Simulation summary

With r2SCAN+rVV10, we obtain for a (101) slab of In2CuAsSe2 (I-4m2) (In-terminated, with As beneath) a work function Φ of 3.55 eV.